First-principles data

Within PBEsol on rescaled r²SCAN geometries, interstitial F in Ti2AlC [P63/mmc] (under 1 bar each of HF and H2, if no compound forms) (remark: not checked against measurements) is found to have a base-10 logarithm of the solid solubility of fluorine at 400 °C in atoms per matrix atom of -2.7 and a base-10 logarithm of the solid solubility of fluorine at 800 °C in atoms per matrix atom of -3.3.

Within DFT-r2SCAN, Fᵢ in Ti₂AlN [P6₃/mmc] (in 1 bar HF + 1 bar H₂, provided no compound precipitates) (remark: not checked against measurements) is found to have a base-10 logarithm of the solid solubility of fluorine at 100 °C in atoms per matrix atom of -6.1, a base-10 logarithm of the solid solubility of fluorine at 400 °C in atoms per matrix atom of -5.6 and a base-10 logarithm of the solid solubility of fluorine at 800 °C in atoms per matrix atom of -5.2.

F bound to a monovacancy in Au [Fm3̄m] (vacancies in thermal equilibrium, HF and H₂ partial pressures of 1 bar each, neglecting compound formation) was studied in r²SCAN+rVV10 on rescaled r²SCAN geometries (remark: not checked against measurements; it has a very soft mode at the vacancy, so its vibrations are rough), where its base-10 logarithm of the solid solubility of fluorine at 100 °C in atoms per matrix atom equals -24.6, its base-10 logarithm of the solid solubility of fluorine at 400 °C in atoms per matrix atom equals -14.8 and its base-10 logarithm of the solid solubility of fluorine at 800 °C in atoms per matrix atom equals -10.1.